We ran r2SCAN+rVV10 on a 4-atom Ru cluster on the bare α-MoO3(010) surface (most stable configuration found, no reaction with the surface) (remark: this method missed its lab check; an atom lies within the surface) and found that its dissociation energy for loss of one atom as an isolated adatom is 0.98 eV. When Cu 6-mer on clean Si(100) reconstructed p(2×2) with buckled dimers (most stable configuration found, no reaction with the surface) is calculated with PBEsol (remark: the same calculation in r2SCAN+rVV10 missed its lab check; an atom lies within the surface; rests on an intact structure that is metastable against reacting with the surface; a cluster fell apart in this method), the dissociation energy for loss of one atom as an isolated adatom is 1.01 eV. We ran RPBE on Rh_6 on clean distorted-cubic TaN(100) (most stable configuration found, no reaction with the surface) (remark: the same calculation in r2SCAN+rVV10 missed its lab check; a larger cell may hold a lower, longer shape; rests on an intact structure that is metastable against reacting with the surface; a soft, vacancy-free slab, unlike the real crystal) and found that its dissociation energy for loss of one atom as an isolated adatom is 1.14 eV. We ran RPBE on a cluster of 3 Cu atoms on Mo(110) precovered with 0.5 ML of O at threefold sites in a (2×1) pattern (most stable configuration found, no reaction with the surface) (remark: the same calculation in r2SCAN+rVV10 missed its lab check; rests on an intact structure that is metastable against reacting with the surface) and found that its dissociation energy for loss of one atom as an isolated adatom is 0.35 eV. When a 5-atom Mo cluster on monolayer WSe2 (lowest form found, unreacted with the surface) is calculated with PBEsol (remark: the same calculation in r2SCAN+rVV10 missed its lab check; rests on an intact structure that is metastable against reacting with the surface), the dissociation energy for loss of one atom as an isolated adatom is 4.55 eV and the ΔE of fission into supported clusters of size 3 and 2 is 4.75 eV. When a 4-atom Al cluster on α-cristobalite SiO2(101) with 4.9 single silanols per nm² (lowest form found, unreacted with the surface) is calculated with PBEsol (remark: the same calculation in r2SCAN+rVV10 missed its lab check; may include a change of the surface itself; rests on an intact structure that is metastable against reacting with the surface), the dissociation energy for loss of one atom as an isolated adatom is 1.72 eV. When a 4-atom Ta cluster on bare TiC(100) (lowest form found, unreacted with the surface) is calculated with r2SCAN+rVV10 (remark: this method missed its lab check; rests on an intact structure that is metastable against reacting with the surface), the dissociation energy for loss of one atom as an isolated adatom is 2.05 eV. We ran r2SCAN+rVV10 on a 4-atom Cu cluster on bare Si0.5Ge0.5(100), with buckled dimers (p(2×2)) (most stable configuration found, no reaction with the surface) (remark: this method missed its lab check; may include a change of the surface itself; an atom lies within the surface) and found that its dissociation energy for loss of one atom as an isolated adatom is 0.57 eV. We ran PBEsol on Ru_3 on O-terminated TiN(111), O filling every site of the next N layer (most stable configuration found, no reaction with the surface) (remark: the same calculation in r2SCAN+rVV10 missed its lab check; rests on an intact structure that is metastable against reacting with the surface; its magnetic state differs between methods; an idealized termination) and found that its dissociation energy for loss of one atom as an isolated adatom is 0.79 eV. We ran r2SCAN+rVV10 on a 4-atom Ir cluster on bare ZrN(100) (lowest form found, unreacted with the surface) (remark: this method missed its lab check; the program warned about an electronic state) and found that its dissociation energy for loss of one atom as an isolated adatom is 1.35 eV. We ran PBEsol on a 6-atom Ag cluster on bare Ge(100), with buckled dimers (p(2×2)) (lowest form found, unreacted with the surface) (remark: the same calculation in r2SCAN+rVV10 missed its lab check; may include a change of the surface itself; an atom lies within the surface) and found that its dissociation energy for loss of one atom as an isolated adatom is 0.70 eV. We ran PBEsol on Mo_6 on single-layer MoS2 (most stable configuration found, no reaction with the surface) (remark: the same calculation in r2SCAN+rVV10 missed its lab check; rests on an intact structure that is metastable against reacting with the surface) and found that its dissociation energy for loss of one atom as an isolated adatom is 3.87 eV and its ΔE of fission into supported clusters of size 4 and 2 is 4.89 eV. We ran PBEsol on adsorbed Au cluster of size n = 5 on Ir(111) (most stable configuration found, no reaction with the surface) (remark: the same calculation in r2SCAN+rVV10 missed its lab check; a larger cell may hold a lower, longer shape) and found that its dissociation energy for loss of one atom as an isolated adatom is 0.39 eV. When platinum cluster (n = 6) on a bare TaC(100) substrate (most stable configuration found, no reaction with the surface) is calculated with PBEsol (remark: the same calculation in r2SCAN+rVV10 missed its lab check; a larger cell may hold a lower, longer shape), the dissociation energy for loss of one atom as an isolated adatom is 0.68 eV. We ran PBEsol on Mo_6 on single-layer WS2 (most stable configuration found, no reaction with the surface) (remark: the same calculation in r2SCAN+rVV10 missed its lab check; rests on an intact structure that is metastable against reacting with the surface) and found that its dissociation energy for loss of one atom as an isolated adatom is 4.42 eV. When a cluster of 6 rhodium atoms on an octahedrally coordinated (1T) SnS2 monolayer (most stable configuration found, no reaction with the surface) is calculated with r2SCAN+rVV10 (remark: this method missed its lab check; a much lower form may have been missed; a larger cell may hold a lower, longer shape; rests on an intact structure that is metastable against reacting with the surface), the dissociation energy for loss of one atom as an isolated adatom is -0.17 eV. When a 6-atom Ni cluster on bare NiAl(110) (lowest form found, unreacted with the surface) is calculated with r2SCAN+rVV10 (remark: this method missed its lab check; the program warned about an electronic state), the dissociation energy for loss of one atom as an isolated adatom is 0.68 eV. When Pd_3 adsorbed on a 2D h-BN monolayer (most stable configuration found, no reaction with the surface) is calculated with rev-vdW-DF2 (remark: the same calculation in r2SCAN+rVV10 missed its lab check; the program warned about an electronic state), the dissociation energy for loss of one atom as an isolated adatom is 1.22 eV. When a cluster of 4 cobalt atoms on an octahedrally coordinated (1T) HfS2 monolayer (most stable configuration found, no reaction with the surface) is calculated with rev-vdW-DF2 (remark: the same calculation in r2SCAN+rVV10 missed its lab check; rests on an intact structure that is metastable against reacting with the surface; the flat form isn't level), the dissociation energy for loss of one atom as an isolated adatom is -0.19 eV and the ΔE of fission into supported clusters of size 2 and 2 is 0.46 eV. We ran RPBE on adsorbed Rh cluster of size n = 5 on Ru(0001) (most stable configuration found, no reaction with the surface) (remark: the same calculation in r2SCAN+rVV10 missed its lab check; a larger cell may hold a lower, longer shape) and found that its dissociation energy for loss of one atom as an isolated adatom is 0.59 eV. When a 6-atom Cu cluster on monolayer MoTe2 (lowest form found, unreacted with the surface) is calculated with r2SCAN+rVV10 (remark: this method missed its lab check; the program warned about an electronic state), the dissociation energy for loss of one atom as an isolated adatom is 1.74 eV. When silver cluster (n = 6) on a bare InP(110) substrate (most stable configuration found, no reaction with the surface) is calculated with PBEsol (remark: the same calculation in r2SCAN+rVV10 missed its lab check; may include a change of the surface itself; a larger cell may hold a lower, longer shape; rests on an intact structure that is metastable against reacting with the surface), the dissociation energy for loss of one atom as an isolated adatom is 0.65 eV. We ran PBEsol on adsorbed Ir cluster of size n = 6 on Ag(111) (most stable configuration found, no reaction with the surface) (remark: the same calculation in r2SCAN+rVV10 missed its lab check; rests on an intact structure that is metastable against reacting with the surface; the program warned about an electronic state) and found that its dissociation energy for loss of one atom as an isolated adatom is 3.33 eV. When adsorbed Ni cluster of size n = 5 on Al(111) (most stable configuration found, no reaction with the surface) is calculated with r2SCAN+rVV10 (remark: this method missed its lab check; a larger cell may hold a lower, longer shape; rests on an intact structure that is metastable against reacting with the surface), the dissociation energy for loss of one atom as an isolated adatom is 0.90 eV. When Mo_4 on bare CoSi2(111) terminated by a Si-Co-Si trilayer (most stable configuration found, no reaction with the surface) is calculated with RPBE (remark: the same calculation in r2SCAN+rVV10 missed its lab check; a much lower form may have been missed; rests on an intact structure that is metastable against reacting with the surface; the flat form isn't level), the dissociation energy for loss of one atom as an isolated adatom is 0.52 eV. When a 5-atom nickel cluster supported on hydroxylated α-Al2O3(0001) bearing 15.3 bridging OH per square nanometre (most stable configuration found, no reaction with the surface) is calculated with r2SCAN+rVV10 (remark: this method missed its lab check; may include a change of the surface itself; a much lower form may have been missed), the dissociation energy for loss of one atom as an isolated adatom is 2.13 eV. We ran r2SCAN+rVV10 on adsorbed Mo cluster of size n = 5 on Ti(0001) (most stable configuration found, no reaction with the surface) (remark: this method missed its lab check; rests on an intact structure that is metastable against reacting with the surface; the slab's magnetism may be an artefact) and found that its dissociation energy for loss of one atom as an isolated adatom is 0.90 eV and its ΔE of fission into supported clusters of size 3 and 2 is 1.17 eV.